{"compound": "RuCl4* → RuCl3* + Cl* on Ru(0001) precovered with 4.9 C2H5/nm²", "system": "periodic surface cell of 1.02 square nanometres", "method": "r2SCAN+rVV10//rev-vdW-DF2", "remark": "the same calculation in rev-vdW-DF2 missed its lab check on clean surfaces' barriers; the layer has a lower arrangement that the search missed; the barrier may be too high, as the path starts above the reactants' lowest state; the layer rearranges into a higher form than its reference, and a lower one may exist; the search may have missed a lower arrangement of the layer; may be bound too weakly, as this method favours another spin", "ΔETS relative to the clean surface (gas-phase reference for both) [eV]": 2.77}